| formula | space group | functional | result |
|---|---|---|---|
| Mg4O8PbSn | F-43m | PBE | shear modulus (Hill average) 59.13 GPa; Young's modulus (Hill average) 154.5 GPa; highest zone-centre vibration of the computed cell 648.3 cm⁻¹; energy of mixing from Mg2PbO4 and Mg2SnO4 in the Fd-3m structure 3.888 meV/atom; Poisson's ratio (Hill average) 0.306; longitudinal speed of sound in a polycrystal 6.229 km/s |
| B3InN4 | P-43m | PET-MAD-S 1.6 (machine-learned potential) | shear modulus (Hill average) 131.5 GPa; Young's modulus (Hill average) 342.3 GPa; highest zone-centre vibration of the computed cell 1035 cm⁻¹; energy of mixing from BN and InN in the F-43m structure 754.4 meV/atom |
| AlAs3In4P2 | R3m | PET-OMat-S (machine-learned potential) | shear modulus (Hill average) 29.20 GPa; Young's modulus (Hill average) 74.29 GPa; elastic constant C11 97.77 GPa; elastic constant C12 34.80 GPa; elastic constant C13 28.69 GPa; elastic constant C33 109.1 GPa |
| Cu2Pt2STe3 | I4/mmm | SevenNet-l3i5 (machine-learned potential) | shear modulus (Hill average) 29.53 GPa; Young's modulus (Hill average) 81.11 GPa; highest zone-centre vibration of the computed cell 150.5 cm⁻¹; Poisson's ratio (Hill average) 0.373; longitudinal speed of sound in a polycrystal 3.878 km/s; transverse speed of sound in a polycrystal 1.744 km/s |
| TiPtSi2 | Pmn21 | MACE-MPA-0 (machine-learned potential) | shear modulus (Hill average) 24.43 GPa; Young's modulus (Hill average) 69.44 GPa |
| Fe3NiSb7As | Pm | PET-OMat-S (machine-learned potential) | shear modulus (Hill average) 49.10 GPa; Young's modulus (Hill average) 124.3 GPa; highest zone-centre vibration of the computed cell 275.5 cm⁻¹; energy of mixing from Fe3NiSb8 and Fe3NiAs8 in the P2/m structure 17.90 meV/atom; Poisson's ratio (Hill average) 0.266; longitudinal speed of sound in a polycrystal 4.400 km/s |
| Fe3NiPdPt | Amm2 | MACE-MPA-0 (machine-learned potential) | shear modulus (Hill average) 74.76 GPa; Young's modulus (Hill average) 196.6 GPa; Poisson's ratio (Hill average) 0.315; longitudinal speed of sound in a polycrystal 5.011 km/s; transverse speed of sound in a polycrystal 2.605 km/s; elastic Debye temperature 366.7 K |
| MoN2Zr | P-6m2 | PET-MAD-S 1.6 (machine-learned potential) | shear modulus (Hill average) 148.8 GPa; Young's modulus (Hill average) 363.6 GPa; elastic constant C11 419.1 GPa; elastic constant C12 147.0 GPa; elastic constant C13 88.19 GPa; elastic constant C33 472.2 GPa |
| S5Te4 | P1 | PBEsol | shear modulus (Hill average) 11.15 GPa; Young's modulus (Hill average) 28.35 GPa; Poisson's ratio (Hill average) 0.272 |
| Co2FeNi2Pd3 | Pm | MACE-MPA-0 (machine-learned potential) | shear modulus (Hill average) 77.39 GPa; Young's modulus (Hill average) 202.3 GPa; highest zone-centre vibration of the computed cell 248.1 cm⁻¹; energy of mixing from FeCo2Ni5 and FeCo2Pd5 in the Pm structure 27.89 meV/atom |
| C2Ge3Si5 | Cm | MACE-MPA-0 (machine-learned potential) | shear modulus (Hill average) 35.80 GPa; Young's modulus (Hill average) 94.99 GPa; Poisson's ratio (Hill average) 0.327; Vickers hardness (empirical estimate) 5.406 GPa; longitudinal speed of sound in a polycrystal 5.964 km/s; transverse speed of sound in a polycrystal 3.027 km/s |
| Ge7Si | P-43m | PBEsol | shear modulus (Hill average) 51.28 GPa; Young's modulus (Hill average) 124.2 GPa; energy of mixing from Si and Ge in the Fd-3m structure 5.595 meV/atom; Poisson's ratio (Hill average) 0.211; Vickers hardness (empirical estimate) 7.743 GPa; longitudinal speed of sound in a polycrystal 5.305 km/s |
| Ge5Si10Sn | P1 | PET-OMAD-S (machine-learned potential) | shear modulus (Hill average) 43.37 GPa; Young's modulus (Hill average) 109.4 GPa; highest zone-centre vibration of the computed cell 483.2 cm⁻¹; energy of mixing from Sn3Si5 and Ge3Si5 in the Cm structure 9.985 meV/atom; Poisson's ratio (Hill average) 0.261; Vickers hardness (empirical estimate) 6.549 GPa |
| C3Ge5 | P-43m | GFN1-xTB (tight binding) | shear modulus (Hill average) 68.97 GPa; Young's modulus (Hill average) 173.8 GPa; highest zone-centre vibration of the computed cell 513.4 cm⁻¹; energy of mixing from C and Ge in the Fd-3m structure 1015 meV/atom; Poisson's ratio (Hill average) 0.260; Vickers hardness (empirical estimate) 10.41 GPa |
| HfMoN2 | P-6 | MACE-MPA-0 (machine-learned potential) | shear modulus (Hill average) 60.09 GPa; Young's modulus (Hill average) 166.9 GPa; elastic constant C11 317.7 GPa; elastic constant C12 252.3 GPa; elastic constant C13 174.2 GPa; elastic constant C33 405.0 GPa |
| Ag3F8H4Li | R-3m | SevenNet-l3i5 (machine-learned potential) | shear modulus (Hill average) 6.64 GPa; Young's modulus (Hill average) 18.75 GPa; elastic constant C11 41.48 GPa; elastic constant C12 28.58 GPa; elastic constant C13 30.98 GPa; elastic constant C33 65.45 GPa |